Relaxed structures from a DFT study of the reaction Al(CH3)2* → AlCH3* + CH3* (decomposition of an adsorbed fragment; the group's CH3 moves to a surface Si atom that is three or more bonds from its site, and its Al atom bonds to a surface Si atom that is two bonds from its site) at the two atoms of one dimer (Si-Al(CH3)2 and Si-CH3) on otherwise clean Si0.5Ge0.5(001)-2×1, strained to the lattice of Si (−2.0%)

They can include metastable forms and reference structures, such as a clean host or a free molecule. Learned potentials proposed many of the starting structures, and made any amorphous part.

A slab (AlC3Ge55H41Si57), relaxed in r2SCAN+rVV10 with the first 64 atoms held:
157
Lattice="15.3748 0 0 0 15.3748 0 0 0 25" pbc="T T F"
H 1.922 0.803 6.033
H 5.766 0.766 6
H 9.609 0.803 6.033
H 13.453 0.766 6
H 1.922 3.04 6.033
H 9.609 3.04 6.033
H 5.766 3.078 6
H 13.453 3.078 6
H 1.922 4.647 6.033
H 5.766 4.647 6.033
H 9.609 4.61 6
H 13.453 4.61 6
H 1.922 6.884 6.033
H 5.766 6.884 6.033
H 9.609 6.921 6
H 13.453 6.921 6
H 1.922 8.453 6
H 5.766 8.453 6
H 9.609 8.453 6
H 13.453 8.491 6.033
H 13.453 10.728 6.033
H 1.922 10.765 6
H 5.766 10.765 6
H 9.609 10.765 6
H 1.922 12.335 6.033
H 5.766 12.335 6.033
H 9.609 12.297 6
H 13.453 12.335 6.033
H 1.922 14.571 6.033
H 5.766 14.571 6.033
H 9.609 14.609 6
H 13.453 14.571 6.033
Si 1.922 1.922 7.018
Ge 5.766 1.922 7.018
Si 9.609 1.922 7.018
Ge 13.453 1.922 7.018
Si 1.922 5.766 7.018
Si 5.766 5.766 7.018
Ge 9.609 5.766 7.018
Ge 13.453 5.766 7.018
Ge 1.922 9.609 7.018
Ge 5.766 9.609 7.018
Ge 9.609 9.609 7.018
Si 13.453 9.609 7.018
Si 1.922 13.453 7.018
Si 5.766 13.453 7.018
Ge 9.609 13.453 7.018
Si 13.453 13.453 7.018
Si 0 1.922 8.424
Ge 3.844 1.922 8.424
Si 7.687 1.922 8.424
Ge 11.531 1.922 8.424
Ge 0 5.766 8.424
Si 3.844 5.766 8.424
Ge 7.687 5.766 8.424
Ge 11.531 5.766 8.424
Ge 0 9.609 8.424
Si 3.844 9.609 8.424
Si 7.687 9.609 8.424
Si 11.531 9.609 8.424
Ge 0 13.453 8.424
Ge 3.844 13.453 8.424
Si 7.687 13.453 8.424
Si 11.531 13.453 8.424
Si 7.666 0 9.79
Si 15.318 0.03 9.814
Ge 7.678 3.815 9.834
Si 11.607 3.843 9.828
Ge 15.331 3.816 9.846
Si 3.896 3.868 9.788
Ge 3.826 7.689 9.818
Ge 7.657 7.715 9.842
Ge 11.544 7.719 9.84
Si 15.343 7.686 9.826
Ge 3.88 11.503 9.836
Si 7.702 11.527 9.772
Si 11.561 11.532 9.778
Si 15.365 11.532 9.816
Ge 11.545 15.343 9.861
Ge 3.833 15.373 9.874
Si 1.848 0.028 11.149
Ge 1.981 3.815 11.145
Si 1.869 7.717 11.143
Si 1.907 11.511 11.119
Si 9.626 11.521 11.085
Ge 9.67 3.8 11.164
Si 9.596 7.726 11.161
Si 9.556 15.348 11.155
Si 13.465 0.008 11.299
Ge 5.751 3.84 11.314
Si 13.443 3.833 11.314
Ge 5.731 7.702 11.339
Ge 13.474 7.711 11.324
Ge 5.84 11.526 11.294
Ge 13.467 11.539 11.276
Ge 5.788 15.365 11.32
Si 1.926 1.897 12.525
Si 9.602 1.864 12.523
Ge 1.92 5.79 12.54
Ge 9.675 5.791 12.506
Si 1.904 9.629 12.47
Si 9.643 9.64 12.462
Ge 1.902 13.446 12.498
Si 9.589 13.41 12.454
Si 13.441 1.922 12.688
Si 13.495 13.482 12.701
Ge 5.725 1.918 12.816
Ge 13.472 5.745 12.792
Ge 5.758 5.766 12.808
Ge 5.759 9.627 12.823
Si 13.47 9.635 12.75
Ge 5.795 13.433 12.817
Ge 0.041 1.866 14.041
Si 0.093 9.544 13.997
Si 7.852 9.599 14.012
Si 3.675 9.713 14.039
Ge 11.441 9.657 14.034
Ge 11.468 13.325 13.974
Ge 7.794 1.777 14.122
Si 3.692 2.001 14.085
Ge 11.475 2.062 14.066
Si 0.09 5.909 14.119
Ge 7.816 5.871 14.103
Si 3.742 13.281 14.079
Si 7.848 13.536 14.075
Si 0.038 13.57 14.074
Ge 3.767 5.639 14.225
Ge 11.444 5.739 14.157
Si 0.954 3.891 14.848
Si 2.801 7.703 14.82
Si 0.931 11.563 14.781
Si 8.783 11.561 14.826
Ge 2.853 15.315 14.885
Ge 10.557 15.363 14.873
Ge 8.769 3.827 14.98
Si 10.89 7.735 15.339
Si 8.48 7.791 15.378
Si 0.572 7.766 15.517
Si 11.066 3.856 15.638
Si 8.271 15.297 15.613
Ge 0.472 -0.001 15.692
Ge 3.204 11.495 15.664
Ge 11.059 11.53 15.666
Ge 3.211 3.745 15.754
H 12.716 7.796 17.011
C 11.625 7.796 17.07
H 5.472 9.704 17.113
H 6.023 5.391 17.447
Al 7.034 7.711 17.354
H 11.315 6.924 17.65
H 11.312 8.7 17.597
C 6.169 9.37 17.892
H 6.892 10.183 18.013
C 6.69 5.951 18.115
H 7.602 5.353 18.208
H 5.598 9.286 18.819
H 6.205 5.987 19.093

A slab (AlC3Ge55H41Si57), relaxed in r2SCAN+rVV10 with the first 64 atoms held:
157
Lattice="15.3748 0 0 0 15.3748 0 0 0 25" pbc="T T F"
H 1.922 0.803 6.033
H 5.766 0.766 6
H 9.609 0.803 6.033
H 13.453 0.766 6
H 1.922 3.04 6.033
H 9.609 3.04 6.033
H 5.766 3.078 6
H 13.453 3.078 6
H 1.922 4.647 6.033
H 5.766 4.647 6.033
H 9.609 4.61 6
H 13.453 4.61 6
H 1.922 6.884 6.033
H 5.766 6.884 6.033
H 9.609 6.921 6
H 13.453 6.921 6
H 1.922 8.453 6
H 5.766 8.453 6
H 9.609 8.453 6
H 13.453 8.491 6.033
H 13.453 10.728 6.033
H 1.922 10.765 6
H 5.766 10.765 6
H 9.609 10.765 6
H 1.922 12.335 6.033
H 5.766 12.335 6.033
H 9.609 12.297 6
H 13.453 12.335 6.033
H 1.922 14.571 6.033
H 5.766 14.571 6.033
H 9.609 14.609 6
H 13.453 14.571 6.033
Si 1.922 1.922 7.018
Ge 5.766 1.922 7.018
Si 9.609 1.922 7.018
Ge 13.453 1.922 7.018
Si 1.922 5.766 7.018
Si 5.766 5.766 7.018
Ge 9.609 5.766 7.018
Ge 13.453 5.766 7.018
Ge 1.922 9.609 7.018
Ge 5.766 9.609 7.018
Ge 9.609 9.609 7.018
Si 13.453 9.609 7.018
Si 1.922 13.453 7.018
Si 5.766 13.453 7.018
Ge 9.609 13.453 7.018
Si 13.453 13.453 7.018
Si 0 1.922 8.424
Ge 3.844 1.922 8.424
Si 7.687 1.922 8.424
Ge 11.531 1.922 8.424
Ge 0 5.766 8.424
Si 3.844 5.766 8.424
Ge 7.687 5.766 8.424
Ge 11.531 5.766 8.424
Ge 0 9.609 8.424
Si 3.844 9.609 8.424
Si 7.687 9.609 8.424
Si 11.531 9.609 8.424
Ge 0 13.453 8.424
Ge 3.844 13.453 8.424
Si 7.687 13.453 8.424
Si 11.531 13.453 8.424
Si 7.695 0.002 9.777
Si 15.347 0.028 9.807
Ge 7.633 3.818 9.841
Si 11.566 3.84 9.828
Ge 15.287 3.815 9.843
Si 3.852 3.87 9.788
Si 0.015 7.687 9.82
Ge 3.885 7.689 9.816
Ge 7.698 7.712 9.842
Ge 11.585 7.716 9.842
Ge 3.843 11.502 9.838
Si 7.673 11.53 9.789
Si 11.527 11.531 9.777
Si 15.333 11.531 9.825
Ge 3.874 0 9.867
Ge 11.584 15.343 9.862
Si 1.888 0.031 11.124
Ge 1.922 3.815 11.143
Si 1.928 7.722 11.124
Si 1.867 11.514 11.133
Si 9.603 11.527 11.105
Si 9.589 15.359 11.135
Ge 9.626 3.797 11.169
Si 9.648 7.715 11.163
Si 13.394 3.821 11.314
Ge 5.69 3.852 11.32
Ge 13.53 7.705 11.322
Ge 5.787 11.524 11.306
Ge 13.415 11.536 11.282
Ge 5.837 15.372 11.311
Si 13.514 15.373 11.305
Ge 5.79 7.703 11.351
Si 1.926 1.888 12.51
Si 9.593 1.856 12.524
Ge 1.916 5.801 12.516
Ge 9.599 5.783 12.524
Si 1.903 9.617 12.47
Si 9.569 9.627 12.464
Si 9.578 13.443 12.453
Ge 1.898 13.47 12.485
Si 13.432 1.911 12.692
Si 13.48 13.47 12.719
Ge 5.713 1.92 12.802
Ge 13.496 5.74 12.791
Ge 5.8 5.767 12.827
Ge 5.786 9.629 12.843
Si 13.488 9.621 12.752
Ge 5.775 13.449 12.812
Ge 0.046 2.034 14.025
Si 3.688 9.521 14.027
Ge 11.436 9.53 14.005
Si 0.109 9.695 14.017
Si 0.047 13.275 14.05
Ge 11.449 13.629 13.999
Si 3.68 1.785 14.069
Ge 11.456 1.826 14.051
Ge 7.768 2.004 14.131
Si 0.119 5.635 14.134
Si 7.862 9.672 14.061
Si 7.83 13.329 14.053
Si 3.726 13.619 14.084
Ge 7.834 5.74 14.17
Ge 11.463 5.844 14.157
Ge 3.766 5.937 14.159
Si 0.98 7.684 14.823
Ge 2.817 11.57 14.849
Ge 10.502 11.584 14.85
Si 8.697 15.334 14.834
Ge 2.824 3.845 14.914
Si 10.512 3.825 14.863
Ge 0.916 15.313 14.903
Si 10.699 7.738 15.413
Si 8.287 7.768 15.381
Si 0.517 11.485 15.533
Si 8.23 11.518 15.532
Si 0.524 3.826 15.607
Si 3.198 7.799 15.585
Ge 3.292 0.01 15.718
Ge 10.977 0.007 15.713
Ge 8.274 3.839 15.764
H 12.581 7.831 17.04
H 5.67 10.184 17.01
H 5.758 5.394 17.116
C 11.492 7.824 17.116
Al 6.615 7.809 17.222
H 11.174 8.733 17.633
H 11.192 6.963 17.718
C 5.931 9.527 17.845
C 6.005 6.092 17.922
H 6.674 10.072 18.435
H 6.775 5.599 18.524
H 5.114 6.216 18.544
H 5.037 9.388 18.459

A slab (AlC3Ge55H41Si57), relaxed in r2SCAN+rVV10 with the first 64 atoms held:
157
Lattice="15.3748 0 0 0 15.3748 0 0 0 25" pbc="T T F"
H 1.922 0.803 6.033
H 5.766 0.766 6
H 9.609 0.803 6.033
H 13.453 0.766 6
H 1.922 3.04 6.033
H 9.609 3.04 6.033
H 5.766 3.078 6
H 13.453 3.078 6
H 1.922 4.647 6.033
H 5.766 4.647 6.033
H 9.609 4.61 6
H 13.453 4.61 6
H 1.922 6.884 6.033
H 5.766 6.884 6.033
H 9.609 6.921 6
H 13.453 6.921 6
H 1.922 8.453 6
H 5.766 8.453 6
H 9.609 8.453 6
H 13.453 8.491 6.033
H 13.453 10.728 6.033
H 1.922 10.765 6
H 5.766 10.765 6
H 9.609 10.765 6
H 1.922 12.335 6.033
H 5.766 12.335 6.033
H 9.609 12.297 6
H 13.453 12.335 6.033
H 1.922 14.571 6.033
H 5.766 14.571 6.033
H 9.609 14.609 6
H 13.453 14.571 6.033
Si 1.922 1.922 7.018
Ge 5.766 1.922 7.018
Si 9.609 1.922 7.018
Ge 13.453 1.922 7.018
Si 1.922 5.766 7.018
Si 5.766 5.766 7.018
Ge 9.609 5.766 7.018
Ge 13.453 5.766 7.018
Ge 1.922 9.609 7.018
Ge 5.766 9.609 7.018
Ge 9.609 9.609 7.018
Si 13.453 9.609 7.018
Si 1.922 13.453 7.018
Si 5.766 13.453 7.018
Ge 9.609 13.453 7.018
Si 13.453 13.453 7.018
Si 0 1.922 8.424
Ge 3.844 1.922 8.424
Si 7.687 1.922 8.424
Ge 11.531 1.922 8.424
Ge 0 5.766 8.424
Si 3.844 5.766 8.424
Ge 7.687 5.766 8.424
Ge 11.531 5.766 8.424
Ge 0 9.609 8.424
Si 3.844 9.609 8.424
Si 7.687 9.609 8.424
Si 11.531 9.609 8.424
Ge 0 13.453 8.424
Ge 3.844 13.453 8.424
Si 7.687 13.453 8.424
Si 11.531 13.453 8.424
Si 15.323 0.029 9.808
Ge 7.651 3.818 9.838
Si 11.569 3.845 9.841
Ge 15.319 3.816 9.849
Si 3.889 3.872 9.791
Ge 3.852 7.683 9.822
Ge 11.567 7.711 9.826
Si 15.37 7.685 9.813
Ge 3.87 11.504 9.829
Si 7.69 11.53 9.773
Si 11.555 11.541 9.771
Si 15.361 11.537 9.817
Si 7.675 15.371 9.793
Ge 7.673 7.71 9.852
Ge 11.548 15.341 9.865
Ge 3.841 15.372 9.878
Si 1.849 0.032 11.144
Ge 1.971 3.819 11.146
Si 1.887 7.716 11.136
Si 1.902 11.514 11.117
Si 9.624 11.54 11.075
Ge 9.624 3.809 11.193
Si 9.639 7.687 11.154
Si 9.563 15.342 11.17
Si 13.475 0.014 11.293
Si 13.418 3.826 11.307
Ge 5.732 3.865 11.334
Ge 13.502 7.71 11.293
Ge 5.819 11.51 11.289
Ge 13.453 11.563 11.271
Ge 5.803 15.366 11.327
Ge 5.75 7.68 11.36
Si 9.616 9.63 12.391
Si 1.917 1.898 12.523
Si 9.583 1.856 12.536
Ge 1.92 5.795 12.538
Si 1.915 9.628 12.46
Si 9.547 13.404 12.494
Ge 1.887 13.452 12.491
Ge 9.558 5.792 12.576
Si 13.427 1.924 12.687
Si 13.521 9.64 12.702
Si 13.479 13.496 12.711
Ge 5.713 1.922 12.808
Ge 13.492 5.749 12.762
Ge 5.773 9.615 12.82
Ge 5.764 13.423 12.807
Ge 5.8 5.77 12.879
Ge 11.485 9.524 13.932
Si 7.896 9.603 13.936
Ge 0.032 1.878 14.033
Si 0.111 9.551 13.988
Si 3.681 9.704 14.025
Ge 11.447 13.621 14.01
Ge 11.451 1.834 14.051
Si 3.682 2.002 14.081
Ge 7.762 2.014 14.146
Ge 11.48 5.843 14.136
Si 0.09 5.931 14.118
Si 3.721 13.275 14.076
Si 7.784 13.311 14.105
Si 0.028 13.591 14.073
Ge 3.761 5.644 14.221
Ge 7.818 5.794 14.286
Si 0.943 3.906 14.841
Si 2.802 7.705 14.829
Si 0.932 11.581 14.763
Si 10.524 3.84 14.878
Ge 10.578 11.543 14.859
Ge 2.851 15.316 14.883
Si 8.674 15.333 14.854
Si 10.768 7.759 15.357
Si 8.386 7.862 15.439
Si 8.249 11.4 15.446
Si 0.566 7.782 15.525
Ge 3.197 11.484 15.649
Ge 0.468 0.015 15.689
Ge 10.96 0.009 15.707
Ge 3.196 3.752 15.747
Ge 8.29 3.836 15.801
H 5.178 9.146 16.512
H 12.717 7.793 16.906
C 11.632 7.84 17.025
Al 7.632 9.482 17.261
H 11.376 8.764 17.546
C 5.685 9.343 17.46
H 11.315 7.002 17.65
H 5.223 10.226 17.907
H 5.476 8.491 18.118
H 9.791 10.105 18.572
C 8.794 9.736 18.823
H 8.919 8.803 19.382
H 8.344 10.466 19.504

A slab (AlC3Ge55H41Si57), relaxed in r2SCAN+rVV10 with the first 64 atoms held:
157
Lattice="15.3748 0 0 0 15.3748 0 0 0 25" pbc="T T F"
H 1.922 0.803 6.033
H 5.766 0.766 6
H 9.609 0.803 6.033
H 13.453 0.766 6
H 1.922 3.04 6.033
H 9.609 3.04 6.033
H 5.766 3.078 6
H 13.453 3.078 6
H 1.922 4.647 6.033
H 5.766 4.647 6.033
H 9.609 4.61 6
H 13.453 4.61 6
H 1.922 6.884 6.033
H 5.766 6.884 6.033
H 9.609 6.921 6
H 13.453 6.921 6
H 1.922 8.453 6
H 5.766 8.453 6
H 9.609 8.453 6
H 13.453 8.491 6.033
H 13.453 10.728 6.033
H 1.922 10.765 6
H 5.766 10.765 6
H 9.609 10.765 6
H 1.922 12.335 6.033
H 5.766 12.335 6.033
H 9.609 12.297 6
H 13.453 12.335 6.033
H 1.922 14.571 6.033
H 5.766 14.571 6.033
H 9.609 14.609 6
H 13.453 14.571 6.033
Si 1.922 1.922 7.018
Ge 5.766 1.922 7.018
Si 9.609 1.922 7.018
Ge 13.453 1.922 7.018
Si 1.922 5.766 7.018
Si 5.766 5.766 7.018
Ge 9.609 5.766 7.018
Ge 13.453 5.766 7.018
Ge 1.922 9.609 7.018
Ge 5.766 9.609 7.018
Ge 9.609 9.609 7.018
Si 13.453 9.609 7.018
Si 1.922 13.453 7.018
Si 5.766 13.453 7.018
Ge 9.609 13.453 7.018
Si 13.453 13.453 7.018
Si 0 1.922 8.424
Ge 3.844 1.922 8.424
Si 7.687 1.922 8.424
Ge 11.531 1.922 8.424
Ge 0 5.766 8.424
Si 3.844 5.766 8.424
Ge 7.687 5.766 8.424
Ge 11.531 5.766 8.424
Ge 0 9.609 8.424
Si 3.844 9.609 8.424
Si 7.687 9.609 8.424
Si 11.531 9.609 8.424
Ge 0 13.453 8.424
Ge 3.844 13.453 8.424
Si 7.687 13.453 8.424
Si 11.531 13.453 8.424
Si 7.685 0.001 9.783
Si 15.332 0.028 9.814
Ge 7.657 3.816 9.842
Si 11.588 3.843 9.828
Ge 15.298 3.815 9.841
Si 3.862 3.87 9.794
Ge 3.86 7.69 9.804
Ge 7.686 7.716 9.832
Ge 11.573 7.716 9.849
Si 15.366 7.687 9.827
Ge 3.851 11.504 9.843
Si 7.685 11.529 9.781
Si 11.547 11.531 9.773
Si 15.346 11.53 9.819
Ge 3.86 0.001 9.863
Ge 11.563 15.34 9.872
Si 1.878 0.034 11.124
Ge 1.93 3.818 11.148
Si 1.912 7.723 11.121
Si 1.875 11.516 11.136
Si 9.616 11.524 11.084
Ge 9.654 3.801 11.168
Si 9.619 7.722 11.159
Si 9.567 15.346 11.158
Ge 5.816 0 11.306
Ge 5.716 3.84 11.32
Si 13.417 3.829 11.319
Ge 5.767 7.707 11.317
Ge 13.512 7.702 11.348
Ge 5.808 11.538 11.303
Ge 13.441 11.524 11.275
Si 13.492 15.37 11.318
Si 1.928 1.888 12.513
Si 9.599 1.863 12.525
Ge 1.92 5.808 12.518
Ge 9.676 5.792 12.512
Si 1.907 9.615 12.47
Si 9.654 9.639 12.451
Si 9.585 13.409 12.461
Ge 1.903 13.474 12.487
Si 13.437 1.914 12.698
Si 13.489 13.456 12.714
Ge 5.718 1.917 12.815
Ge 13.481 5.732 12.821
Ge 5.773 5.779 12.794
Ge 5.767 9.627 12.808
Si 13.473 9.627 12.773
Ge 5.783 13.455 12.818
Ge 0.051 2.038 14.031
Si 3.691 9.517 14.027
Si 7.859 9.593 13.981
Si 0.111 9.692 14.014
Ge 11.432 9.655 14.047
Si 0.052 13.272 14.05
Ge 11.461 13.311 13.989
Si 3.682 1.776 14.073
Ge 7.787 1.776 14.119
Ge 11.468 2.06 14.072
Si 0.123 5.639 14.137
Ge 7.813 5.884 14.107
Si 7.833 13.549 14.074
Si 3.733 13.624 14.084
Ge 11.436 5.74 14.176
Ge 3.766 5.939 14.162
Si 0.99 7.685 14.827
Ge 2.831 11.571 14.846
Si 8.753 11.563 14.816
Ge 2.835 3.838 14.915
Ge 0.911 15.312 14.907
Ge 10.554 15.358 14.876
Ge 8.75 3.83 14.978
Si 10.859 7.739 15.359
Si 8.434 7.804 15.394
Si 0.534 11.481 15.527
Si 0.541 3.832 15.608
Si 11.043 3.851 15.645
Si 3.216 7.801 15.597
Si 8.268 15.301 15.616
Ge 3.291 0.006 15.724
Ge 11.021 11.523 15.679
H 5.728 10.242 16.641
H 12.698 7.777 17.015
C 11.608 7.808 17.084
H 5.775 5.59 17.249
Al 6.715 7.948 17.163
H 11.326 8.728 17.599
C 6.08 9.753 17.557
H 11.281 6.954 17.681
C 6.167 6.278 18.006
H 6.882 10.385 17.953
H 5.256 9.762 18.274
H 7.012 5.767 18.478
H 5.387 6.418 18.757

A slab (AlC3Ge55H41Si57), relaxed in r2SCAN+rVV10 with the first 64 atoms held:
157
Lattice="15.3748 0 0 0 15.3748 0 0 0 25" pbc="T T F"
H 1.922 0.803 6.033
H 5.766 0.766 6
H 9.609 0.803 6.033
H 13.453 0.766 6
H 1.922 3.04 6.033
H 9.609 3.04 6.033
H 5.766 3.078 6
H 13.453 3.078 6
H 1.922 4.647 6.033
H 5.766 4.647 6.033
H 9.609 4.61 6
H 13.453 4.61 6
H 1.922 6.884 6.033
H 5.766 6.884 6.033
H 9.609 6.921 6
H 13.453 6.921 6
H 1.922 8.453 6
H 5.766 8.453 6
H 9.609 8.453 6
H 13.453 8.491 6.033
H 13.453 10.728 6.033
H 1.922 10.765 6
H 5.766 10.765 6
H 9.609 10.765 6
H 1.922 12.335 6.033
H 5.766 12.335 6.033
H 9.609 12.297 6
H 13.453 12.335 6.033
H 1.922 14.571 6.033
H 5.766 14.571 6.033
H 9.609 14.609 6
H 13.453 14.571 6.033
Si 1.922 1.922 7.018
Ge 5.766 1.922 7.018
Si 9.609 1.922 7.018
Ge 13.453 1.922 7.018
Si 1.922 5.766 7.018
Si 5.766 5.766 7.018
Ge 9.609 5.766 7.018
Ge 13.453 5.766 7.018
Ge 1.922 9.609 7.018
Ge 5.766 9.609 7.018
Ge 9.609 9.609 7.018
Si 13.453 9.609 7.018
Si 1.922 13.453 7.018
Si 5.766 13.453 7.018
Ge 9.609 13.453 7.018
Si 13.453 13.453 7.018
Si 0 1.922 8.424
Ge 3.844 1.922 8.424
Si 7.687 1.922 8.424
Ge 11.531 1.922 8.424
Ge 0 5.766 8.424
Si 3.844 5.766 8.424
Ge 7.687 5.766 8.424
Ge 11.531 5.766 8.424
Ge 0 9.609 8.424
Si 3.844 9.609 8.424
Si 7.687 9.609 8.424
Si 11.531 9.609 8.424
Ge 0 13.453 8.424
Ge 3.844 13.453 8.424
Si 7.687 13.453 8.424
Si 11.531 13.453 8.424
Si 7.674 0.002 9.783
Si 15.321 0.027 9.811
Ge 7.658 3.817 9.835
Si 11.585 3.841 9.831
Ge 15.324 3.816 9.848
Si 3.889 3.869 9.786
Ge 3.844 7.686 9.824
Ge 11.555 7.72 9.836
Si 15.356 7.689 9.821
Ge 3.867 11.502 9.83
Si 7.7 11.527 9.772
Si 11.556 11.534 9.78
Si 15.35 11.534 9.824
Ge 3.833 -0.001 9.874
Ge 7.672 7.711 9.851
Ge 11.557 15.343 9.858
Si 1.848 0.026 11.149
Ge 1.976 3.815 11.145
Si 1.88 7.716 11.14
Si 1.898 11.511 11.118
Si 9.622 11.524 11.09
Si 9.565 15.351 11.142
Ge 9.643 3.794 11.172
Si 9.622 7.718 11.17
Ge 5.799 0.003 11.308
Si 13.477 0 11.3
Si 13.427 3.824 11.306
Ge 5.733 3.851 11.322
Ge 13.488 7.729 11.313
Ge 5.827 11.51 11.277
Ge 13.451 11.555 11.294
Ge 5.749 7.684 11.356
Si 9.639 13.425 12.449
Si 1.925 1.896 12.524
Si 9.601 1.851 12.53
Ge 1.922 5.791 12.539
Ge 9.601 5.781 12.526
Si 1.906 9.627 12.466
Si 9.651 9.639 12.465
Ge 1.896 13.443 12.497
Si 13.436 1.919 12.681
Si 13.457 13.492 12.735
Ge 5.727 1.916 12.81
Ge 5.792 5.758 12.849
Ge 13.496 5.751 12.755
Ge 5.763 9.625 12.82
Si 13.468 9.641 12.757
Ge 5.759 13.431 12.774
Ge 0.038 1.871 14.033
Si 0.096 9.555 13.993
Si 7.856 9.579 14.009
Si 3.677 9.702 14.034
Si 7.81 13.432 14.018
Ge 11.425 13.484 14.037
Ge 11.471 1.824 14.053
Si 3.693 1.997 14.08
Ge 7.781 2.009 14.146
Ge 11.487 5.845 14.13
Si 0.09 5.921 14.118
Ge 11.44 9.671 14.051
Si 3.736 13.274 14.08
Si 0.029 13.581 14.071
Ge 3.771 5.632 14.223
Ge 7.842 5.729 14.184
Si 0.945 3.897 14.843
Si 2.8 7.692 14.816
Si 8.844 11.524 14.824
Si 0.938 11.577 14.773
Si 8.789 15.368 14.84
Si 10.537 3.831 14.859
Ge 2.858 15.312 14.884
Si 8.418 7.745 15.367
Si 10.823 7.77 15.361
Si 0.57 7.777 15.515
Ge 11.095 11.581 15.65
Ge 0.476 0.005 15.687
Ge 3.202 3.741 15.749
Ge 3.209 11.485 15.66
Ge 11.051 15.334 15.689
Ge 8.298 3.839 15.78
H 12.668 7.765 17.023
H 5.881 10.208 16.994
C 11.577 7.792 17.085
Al 7.12 8.027 17.43
H 11.289 8.704 17.613
H 11.242 6.93 17.666
C 6.539 9.853 17.797
H 7.385 10.547 17.824
H 5.906 5.845 17.885
C 6.6 6.464 18.467
H 7.453 5.817 18.689
H 5.988 9.958 18.734
H 6.106 6.718 19.407

A slab (AlC3Ge55H41Si57), relaxed in r2SCAN+rVV10 with the first 64 atoms held:
157
Lattice="15.3748 0 0 0 15.3748 0 0 0 27.5" pbc="T T F"
H 1.922 0.803 6.033
H 5.766 0.766 6
H 9.609 0.803 6.033
H 13.453 0.766 6
H 1.922 3.04 6.033
H 9.609 3.04 6.033
H 5.766 3.078 6
H 13.453 3.078 6
H 1.922 4.647 6.033
H 5.766 4.647 6.033
H 9.609 4.61 6
H 13.453 4.61 6
H 1.922 6.884 6.033
H 5.766 6.884 6.033
H 9.609 6.921 6
H 13.453 6.921 6
H 1.922 8.453 6
H 5.766 8.453 6
H 9.609 8.453 6
H 13.453 8.491 6.033
H 13.453 10.728 6.033
H 1.922 10.765 6
H 5.766 10.765 6
H 9.609 10.765 6
H 1.922 12.335 6.033
H 5.766 12.335 6.033
H 9.609 12.297 6
H 13.453 12.335 6.033
H 1.922 14.571 6.033
H 5.766 14.571 6.033
H 9.609 14.609 6
H 13.453 14.571 6.033
Si 1.922 1.922 7.018
Ge 5.766 1.922 7.018
Si 9.609 1.922 7.018
Ge 13.453 1.922 7.018
Si 1.922 5.766 7.018
Si 5.766 5.766 7.018
Ge 9.609 5.766 7.018
Ge 13.453 5.766 7.018
Ge 1.922 9.609 7.018
Ge 5.766 9.609 7.018
Ge 9.609 9.609 7.018
Si 13.453 9.609 7.018
Si 1.922 13.453 7.018
Si 5.766 13.453 7.018
Ge 9.609 13.453 7.018
Si 13.453 13.453 7.018
Si 0 1.922 8.424
Ge 3.844 1.922 8.424
Si 7.687 1.922 8.424
Ge 11.531 1.922 8.424
Ge 0 5.766 8.424
Si 3.844 5.766 8.424
Ge 7.687 5.766 8.424
Ge 11.531 5.766 8.424
Ge 0 9.609 8.424
Si 3.844 9.609 8.424
Si 7.687 9.609 8.424
Si 11.531 9.609 8.424
Ge 0 13.453 8.424
Ge 3.844 13.453 8.424
Si 7.687 13.453 8.424
Si 11.531 13.453 8.424
Si 7.674 0.002 9.784
Si 15.322 0.027 9.811
Ge 7.658 3.817 9.836
Si 11.583 3.841 9.833
Ge 15.321 3.815 9.846
Si 3.888 3.868 9.787
Ge 3.844 7.686 9.824
Ge 11.554 7.72 9.838
Si 15.355 7.689 9.819
Ge 3.868 11.502 9.83
Si 7.7 11.527 9.772
Si 11.557 11.534 9.78
Si 15.353 11.534 9.822
Ge 3.834 -0.001 9.875
Ge 7.673 7.711 9.851
Ge 11.557 15.343 9.859
Ge 1.972 3.808 11.141
Si 1.878 7.714 11.137
Si 1.899 11.509 11.118
Si 9.623 11.527 11.09
Si 9.564 15.354 11.144
Si 1.849 0.023 11.15
Ge 9.641 3.795 11.174
Si 9.62 7.718 11.174
Ge 5.8 0 11.309
Si 13.478 0.003 11.3
Ge 5.733 3.85 11.322
Si 13.425 3.826 11.307
Ge 13.488 7.729 11.313
Ge 5.829 11.51 11.278
Ge 13.454 11.557 11.292
Ge 5.75 7.684 11.355
Si 9.644 13.428 12.447
Si 1.923 1.892 12.525
Si 9.598 1.854 12.535
Ge 1.913 5.785 12.529
Ge 9.594 5.781 12.532
Si 1.906 9.624 12.463
Si 9.656 9.642 12.467
Ge 1.899 13.44 12.498
Si 13.435 1.922 12.682
Si 13.464 13.495 12.732
Ge 5.726 1.915 12.811
Ge 5.786 5.759 12.847
Ge 13.493 5.753 12.758
Ge 5.765 9.623 12.82
Si 13.474 9.644 12.753
Ge 5.762 13.429 12.777
Ge 0.037 1.872 14.034
Si 0.1 9.556 13.995
Si 7.859 9.574 14.014
Si 3.677 9.7 14.03
Ge 11.45 9.679 14.045
Si 7.818 13.423 14.018
Ge 11.432 13.489 14.032
Ge 11.469 1.831 14.054
Si 3.692 1.998 14.081
Si 0.089 5.922 14.117
Ge 11.484 5.853 14.134
Si 3.738 13.274 14.082
Si 0.035 13.58 14.073
Ge 7.778 2.004 14.152
Ge 3.758 5.633 14.205
Ge 7.831 5.726 14.187
Si 0.946 3.898 14.842
Si 2.797 7.691 14.814
Si 8.859 11.517 14.826
Si 0.938 11.576 14.786
Si 8.791 15.363 14.842
Si 10.539 3.839 14.869
Ge 2.858 15.314 14.885
Si 8.43 7.728 15.369
Si 10.83 7.787 15.361
Si 0.568 7.777 15.518
Ge 11.115 11.588 15.645
Ge 0.477 0.006 15.688
Ge 3.204 3.75 15.745
Ge 3.217 11.481 15.66
Ge 11.055 15.336 15.685
Ge 8.295 3.841 15.781
H 5.14 6.731 16.885
H 12.668 7.831 17.031
C 11.577 7.812 17.087
Al 7.073 8.367 17.296
H 11.247 8.702 17.627
H 11.274 6.928 17.652
C 5.545 7.249 17.76
H 6.721 10.829 17.785
H 8.438 10.471 17.976
H 4.735 7.806 18.238
C 7.433 10.081 18.155
H 5.852 6.462 18.458
H 7.278 10.027 19.237
